Calculated properties

crystal, symmetry, theory, volume [Å3/atom]
AlIrBr6, C2, r2SCAN+rVV10, 26.5